formula & functional & theoretical minimum direct band gap [eV] \\
\hline
zinc aluminate spinel & HSE06@PBE & 5.953 \\